Q: What does SCAN give for a sheet of Bi2Te3?
A: The calculated smallest direct gap is 1.408 eV.

Task: estimate the PBE result for tetragonal SnSi5 (I-4m2, #119) (uniaxial [100] strain of -3.6%) (remark: doubtful: the gap is so narrow that the bands may be crossed or inverted).
Answer: calculated smallest direct gap 0.088 eV